DFT-PBEsol run on Sr2MgCu in P4mm, on the lattice of Sr2MgAg finished: resistivity from phonons at 300 K (in the basal plane) = 26.11 μΩ cm, resistivity from phonons at 300 K (along c) = 24.17 μΩ cm, electron-phonon coupling constant λ = 0.322, electrons' mean free path at 300 K = 8.870 nm
DFT-r2SCAN run on Al₂GaHf in I4/mmm, #139 finished: resistivity from phonons at 300 K (in the basal plane) = 9.385 μΩ cm, resistivity from phonons at 300 K (along c) = 11.04 μΩ cm, electron-phonon coupling constant λ = 0.236, electrons' mean free path at 300 K = 16.03 nm
DFT-r2SCAN run on STi₂ in P6₃/mmc, #194 (remark: doubtful) finished: resistivity from phonons at 300 K (in the basal plane) = 93.47 μΩ cm, resistivity from phonons at 300 K (along c) = 103.0 μΩ cm, electron-phonon coupling constant λ = 0.323, electrons' mean free path at 300 K = 3.512 nm [experiment: STi2 (Pnnm): resistivity 300 μΩ cm (293 K)]
DFT-r2SCAN run on Al₅CuRh₄ in P-6m2, #187 finished: resistivity from phonons at 300 K (in the basal plane) = 15.82 μΩ cm, resistivity from phonons at 300 K (along c) = 10.94 μΩ cm, electron-phonon coupling constant λ = 0.359, electrons' mean free path at 300 K = 9.163 nm